First-principles data

Calculations on hexagonal Al4SiC4(21-30) with r2SCAN yield a surface energy σ of 1.7 J m⁻².
Calculations on the (2-10) surface of In4Sn3O12 (space group P-1) with r2SCAN yield a surface energy σ of 1.1 J m⁻².
With r2SCAN, we obtain for Sn2(AsO4)(PO4)(OH)2·2H2O(1 0 -1) (space group P1, no. 1) (remark: may be polar) a surface energy σ of 0.6 J m⁻².
With r2SCAN+rVV10, we obtain for the (100) surface of Lu3Pd5 (space group Cmcm) a surface energy σ of 1.7 J m⁻².
With r2SCAN, we obtain for Cd15PbGe8Si8P32(1 1 0) (space group P1, no. 1) a surface energy σ of 0.7 J m⁻².
With r2SCAN, we obtain for CdBe3Te4(1 0 0) (space group P-43m, no. 215) a surface energy σ of 0.5 J m⁻².
With r2SCAN, we obtain for the (331) surface of MnN (space group F-43m) a surface energy σ of 1.3 J m⁻².
With r2SCAN, we obtain for the (114) surface of LiIr3Ge2 (space group Pnma) a surface energy σ of 1.4 J m⁻².
Calculations on HfGe7O16(1 1 0) (space group P2, no. 3) with r2SCAN yield a surface energy σ of 0.8 J m⁻².
With r2SCAN, we obtain for Sr3La2Pb3(11-22) (space group P63/mcm, no. 193) a surface energy σ of 0.6 J m⁻².
Calculations on the (110) surface of BePtBr6 (space group P-1) with r2SCAN yield a surface energy σ of 0.0 J m⁻².
With r2SCAN, we obtain for Co13Ni3(0 1 0) (space group Amm2, no. 38) a surface energy σ of 2.3 J m⁻².
Calculations on TiNbN2(2 1 0) (space group P4/mmm, no. 123) with r2SCAN yield a surface energy σ of 1.8 J m⁻².
Calculations on BiInS3(1 0 0) (space group P21/m, no. 11) with r2SCAN+rVV10 yield a surface energy σ of 0.3 J m⁻².
Calculations on BaZn2Al2N4(1 2 0) (space group P4/m, no. 83) with r2SCAN yield a surface energy σ of 1.1 J m⁻².
With r2SCAN+U+rVV10, we obtain for the (110) surface of VO[BO2F(OH)] (space group P212121) a surface energy σ of 0.4 J m⁻².
Calculations on the (103) surface of AgInSnSe2S2 (space group Imma) with r2SCAN+rVV10 (remark: may be polar) yield a surface energy σ of 0.6 J m⁻².
With r2SCAN, we obtain for Li6BaCa3P2N8(1 1 -1) (space group P21/c, no. 14) (remark: may be polar) a surface energy σ of 1.0 J m⁻².
Calculations on the (001) surface of MgGeV2O8 (space group P1) with r2SCAN (remark: may be polar) yield a surface energy σ of 0.7 J m⁻².
Calculations on KNa2AuO2(1 1 0) (space group Pnnm, no. 58) (another cut) with r2SCAN (remark: may be polar) yield a surface energy σ of 0.8 J m⁻².
Calculations on BaBe2N2(1 0 3) (space group I4/mcm, no. 140) with r2SCAN yield a surface energy σ of 1.0 J m⁻².
With PBEsol, we obtain for LaNi2Ir3(11-20) (space group P6/mmm, no. 191) (no spin) a surface energy σ of 2.5 J m⁻².
With r2SCAN, we obtain for CrNbO4(0 0 1) (space group Pbcn, no. 60) a surface energy σ of 1.2 J m⁻².
With r2SCAN, we obtain for the (112) surface of Ca3V2O8 (space group I4122) a surface energy σ of 1.2 J m⁻².